Simulation summary

Q: What does r2SCAN+rVV10 give for Ba-doped antipolar orthorhombic Pbca Hf$_{0.5}$Zr$_{0.5}$O$_2$ with 3.12% Ba on the cation sites and 1.56% charge-compensating O vacancies on the O sites (on a (001) polar-phase template at +2% epitaxial strain, in its own energetically favored orientation, one Zr$_{16}$Hf$_{15}$BaO$_{63}$ quasirandom configuration)?
A: The mean Ba charge state from Bader partitioning, positive for electron loss is 1.55 e, the mean Hf charge state from Bader partitioning, positive for electron loss is 2.73 e, the mean Zr charge state from Bader partitioning, positive for electron loss is 2.68 e and the mean O charge state from Bader partitioning, positive for electron loss is -1.35 e.